compound  case  theory  remark  log10 of the net turnover frequency in s⁻¹ at 250 °C, neglecting competing reactions  log10 of the net turnover frequency in s⁻¹ at 350 °C, neglecting competing reactions
pristine TiN(100)  reaction [C6H3N3]H* + RuO4 → [C6H3N3]ORuO2(OH)* at a full inhibitor layer of benzotriazole (bound by benzotriazole → C6H4N3* + ½ H2; 5.0 per nm²), less one molecule per cell,, surface cell area 1.78 nm², p = 10 Pa  transition-state theory on r2SCAN+rVV10  not checked against measurements; the adsorbed precursor is ionized, so this holds only at about one per cell; with estimated vibrations  -3.9  -3.4